Computed values

1. Rh2IrH2 [I4/mmm]: GGA-PBEsol ρ_calc 14.46 g/cc, electronic density of states at the Fermi level N(E_F) 1.18 per eV per atom
2. CaBiI [P21/m]: r2SCAN+rVV10 ρ_calc 6.40 g/cc, signed distance to the hull of all other phases (positive above) 31 meV per atom, electronic density of states at the Fermi level N(E_F) 0.08 per eV per atom
3. Ba2CdP2 [Cmc21]: r2SCAN+rVV10 ρ_calc 4.93 g/cc, signed distance to the hull of all other phases (positive above) -48 meV per atom, cohesive energy 3.66 eV atom⁻¹
4. ordered Hf0.5Ti0.5N [R-3m]: r²SCAN ρ_calc 9.94 g/cc, signed distance to the hull of all other phases (positive above) 35 meV per atom, electronic density of states at the Fermi level N(E_F) 0.39 per eV per atom
5. Zr2RuRh [Fm-3m]: r²SCAN ρ_calc 9.18 g/cc, cohesive energy 6.52 eV atom⁻¹, electronic density of states at the Fermi level N(E_F) 0.789 per eV per atom
6. KCu3Te3 [Pm-3n]: r2SCAN+rVV10 ρ_calc 5.44 g/cc, signed distance to the hull of all other phases (positive above) 51 meV per atom, cohesive energy 3.30 eV atom⁻¹, electronic density of states at the Fermi level N(E_F) 0.56 per eV per atom
7. ordered KI1.5Br0.5 [C2/m]: r2SCAN+rVV10 ρ_calc 3.50 g/cc, signed distance to the hull of all other phases (positive above) 65 meV per atom, cohesive energy 2.45 eV atom⁻¹
8. Ti2H [Pn-3m]: r²SCAN ρ_calc 4.24 g/cc, signed distance to the hull of all other phases (positive above) 45 meV per atom, electronic density of states at the Fermi level N(E_F) 0.72 per eV per atom
9. La2Mg3Cd [P63/mmc]: r²SCAN ρ_calc 4.69 g/cc, signed distance to the hull of all other phases (positive above) 16 meV per atom, cohesive energy 2.56 eV atom⁻¹, electronic density of states at the Fermi level N(E_F) 0.86 per eV per atom
10. RbAuSe [Cmcm]: r2SCAN+rVV10 ρ_calc 6.39 g/cc, signed distance to the hull of all other phases (positive above) -43 meV per atom, cohesive energy 3.26 eV atom⁻¹
11. orthorhombic NaOH: r2SCAN+rVV10 ρ_calc 2.17 g/cc, signed distance to the hull of all other phases (positive above) 12 meV per atom, cohesive energy 3.56 eV atom⁻¹; vs experiment: density = 2.03 g/cm³, cohesive energy = 999.75 kJ/mol, or 3.4539 eV per atom (enthalpy of atomisation at 298.15 K)
12. TiTa2S6 [P-31m]: vdW-DF-cx ρ_calc 5.95 g/cc, signed distance to the hull of all other phases (positive above) 6 meV per atom, electronic density of states at the Fermi level N(E_F) 0.41 per eV per atom
13. Rb2SeCl6 [Fm-3m]: r2SCAN+rVV10 ρ_calc 3.15 g/cc, signed distance to the hull of all other phases (positive above) -103 meV per atom, cohesive energy 2.77 eV atom⁻¹; vs experiment: density = 3.07 g/cm³ (cubic I1_1)
14. BaPtSn2Bi [I4mm]: LDA ρ_calc 9.56 g/cc, electronic density of states at the Fermi level N(E_F) 0.22 per eV per atom
15. Ni2CrSbO6 [R3]: r2SCAN+U ρ_calc 6.16 g/cc, signed distance to the hull of all other phases (positive above) 6 meV per atom
16. LuTi2Ga4 [I4/mmm]: r²SCAN ρ_calc 7.54 g/cc, signed distance to the hull of all other phases (positive above) -9 meV per atom, cohesive energy 4.15 eV atom⁻¹, electronic density of states at the Fermi level N(E_F) 0.50 per eV per atom